compound; symmetry; method; remark; excess enthalpy over a mechanical mixture of Pm-3m Sr3PbO and Pm-3m Ca3PbO [meV per atom]
PbCaSr2O; P4/mmm; MACE-MPA-0 (machine-learned potential); doubtful: the cell and its end members may not have kept one structure; 14.42